Calculations on Nb on Zr's site next to interstitial H in monoclinic ZrO2 (space group P21/c) (charge -1, spin 1/2, about C1 symmetry, nucleus: Zr with 7 O at 2.07 to 2.27 Å, 3.53 Å from the atom with the most spin) with HSE06 (remark: not checked against measurements) yield an e²qQ/h (⁹¹Zr) of -18.8 MHz and a η of 0.24.

Calculations on a N–F defect pair (N_O–F_O) in ZrSiO₄ (space group I4₁/amd, #141) (charge -1, spin 1/2, about Cs symmetry, nucleus: Zr with 7 O at 2.15 to 2.32 Å and 1 F at 2.26 Å, with the most spin) with r²SCAN on HSE06 geometries (remark: not checked against measurements; this charge is never the stable one) yield an e²qQ/h (⁹¹Zr) of -41.9 MHz.

With r²SCAN on HSE06 geometries, we obtain for a N–Al defect pair (N_O–Al_Hf) in HfZrO₄ (space group Pc, #7) (polar orthorhombic phase, Hf and Zr in alternate (001) planes, charge +3, spin 1/2, on the O site with 2 Hf and 1 Zr at a mean 2.11 Å, about C1 symmetry, nucleus: Zr with 7 O at 2.09 to 2.28 Å, 3.19 Å from the atom with the most spin) an e²qQ/h (⁹¹Zr) of -30.8 MHz and a spin density integrated over the atom's Voronoi cell of 0.006 electrons.

Calculations on P on Si's site next to Zr on Si's site in alpha-quartz SiO2 (space group P3221) (charge 0, spin 1/2, about C1 symmetry, nucleus: Zr with 5 O at 1.92 to 2.76 Å, part of the defect, 3.15 Å from the atom with the most spin) with PBEsol on HSE06 geometries (remark: this charge is never the stable one) yield an e²qQ/h (⁹¹Zr) of 43.6 MHz and a spin density integrated over the atom's Voronoi cell of 0.004 electrons.

Calculations on a Zr–Ca defect pair (Zr_Y–Ca_Y) in C-type Y₂O₃ (charge -1, spin 1/2, on the Y site with 6 O at a mean 2.28 Å and the Y site with 6 O at a mean 2.28 Å, about C1 symmetry, nucleus: Zr with 6 O at 2.14 to 2.29 Å, part of the defect and with the most spin) with r²SCAN on HSE06 geometries (remark: not checked against measurements) yield an e²qQ/h (⁹¹Zr) of -24.7 MHz.